Computed values

With r²SCAN, we obtain for Y2CuAl3 (P63/mmc) an elastic shear modulus of 60 GPa and a modulus of elasticity of 147 GPa. With r²SCAN, we obtain for Cd2Si2SbAs3 (C2) an elastic shear modulus of 32 GPa and a modulus of elasticity of 81 GPa. Calculations on TaMoB2 (P21/m) with r²SCAN yield an elastic shear modulus of 212 GPa and a modulus of elasticity of 517 GPa. Calculations on Tl9GaTi3O12 (Pm) with r²SCAN yield an elastic shear modulus of 12 GPa and a modulus of elasticity of 31 GPa. Calculations on selenious anhydride (Pbcm) with r²SCAN+rVV10 yield an elastic shear modulus of 21 GPa and a modulus of elasticity of 52 GPa. With r²SCAN, we obtain for Sc2NiGe6 (Cmmm) an elastic shear modulus of 58 GPa and a modulus of elasticity of 144 GPa. With r²SCAN+U+rVV10, we obtain for La10Cu7O22 (Cmmm) an elastic shear modulus of 64 GPa and a modulus of elasticity of 168 GPa. With r²SCAN, we obtain for ScAl3SiC4 (P3m1) an elastic shear modulus of 149 GPa and a modulus of elasticity of 351 GPa. With r²SCAN, we obtain for Cu2HgSiSe4 (I-42m) an elastic shear modulus of 26 GPa and a modulus of elasticity of 68 GPa. Calculations on Na2ReO4 (I4/mmm) with r²SCAN yield an elastic shear modulus of 52 GPa and a modulus of elasticity of 135 GPa. With GGA-PBEsol, we obtain for molybdic anhydride-II (P21/m) an elastic shear modulus of 24 GPa and a modulus of elasticity of 57 GPa. With r²SCAN, we obtain for Co2NiIr (Cmcm) an elastic shear modulus of 110 GPa and a modulus of elasticity of 287 GPa. Calculations on Ti5N6 (Cmcm) with r²SCAN yield an elastic shear modulus of 155 GPa and a modulus of elasticity of 388 GPa. With r²SCAN, we obtain for MgAlB6 (Cmce) an elastic shear modulus of 115 GPa and a modulus of elasticity of 274 GPa. Calculations on WPd3 (I4/mmm) with r²SCAN yield an elastic shear modulus of 98 GPa and a modulus of elasticity of 259 GPa. With GGA-PBEsol, we obtain for TiVGeSi3 (C2) an elastic shear modulus of 124 GPa and a modulus of elasticity of 296 GPa. Calculations on Ni2CuGa (I4/mmm) with GGA-PBEsol yield an elastic shear modulus of 76 GPa and a modulus of elasticity of 202 GPa. With r²SCAN, we obtain for Sc4N3H3 (P-3m1) an elastic shear modulus of 93 GPa and a modulus of elasticity of 228 GPa. With r²SCAN, we obtain for W2Re (C2/m) an elastic shear modulus of 151 GPa and a modulus of elasticity of 393 GPa. With r²SCAN, we obtain for Y4Si3 (I-43d) an elastic shear modulus of 47 GPa and a modulus of elasticity of 117 GPa. Calculations on ZnAlPS (Pmn21) with r²SCAN yield an elastic shear modulus of 43 GPa and a modulus of elasticity of 109 GPa. Calculations on KTiRu2O6 (Cmcm) with r²SCAN yield an elastic shear modulus of 30 GPa and a modulus of elasticity of 77 GPa. With r²SCAN, we obtain for BaBiO2Cl (Cmcm) an elastic shear modulus of 21 GPa and a modulus of elasticity of 54 GPa. With r²SCAN+rVV10, we obtain for NaPb5ScO12 (P21/m) an elastic shear modulus of 33 GPa and a modulus of elasticity of 85 GPa.